DFT results

NbFeSb (F-43m), (110) surface, 4.2 Å film
functional: r²SCAN
remark: doubtful
mean distance to the closest neighbouring atom: 2.310 Å
extent of the slab's atomic coordinates along the surface normal: 2.614 Å
shortest interatomic distance d_min: 2.163 Å

orthorhombic ordered Cd0.8Hg0.2Te (Imm2, orthorhombic)
functional: GGA-PBE
Hill shear modulus: 13.17 GPa
VRH-averaged elastic modulus E: 35.04 GPa

monoclinic AlGa2N3 (Cm, monoclinic), point defect C_N (site 4 of 6), with 16.7% carbon
functional: GGA-PBE
cell parameter a: 11.89 Å
lattice constant b: 3.154 Å
c lattice constant: 7.713 Å
⟨d⟩ from the doped site to its 4 NNs: 2.011 Å
change in cell volume per atom: 2.084 %

trigonal HfSSe (P-3m1, trigonal), isolated sheet, 3-layer slab
functional: GGA-PBEsol
remark: doubtful
ionization energy: 5.97 eV